Calculated properties

crystal  space group  system  measured  theory  result
L21 MnCo2Si  -  -  ordered moment = 3.6 μB (L21, for Mn)  DFT (LDA)  D(E) averaged from about 0.4 eV below to about 0.4 eV above E_F 0.554 states/eV per atom; spin polarization near the Fermi level 12.04 %; maximum local spin moment 2.849 μ_B
Rh2Zn4GeSi  P-6m2  platinum substituting for rhodium (next to 3 Ge and 8 Zn), substituted fraction x = 1/8  -  TM  D(E) averaged from about 0.4 eV below to about 0.4 eV above E_F 0.184 states/eV per atom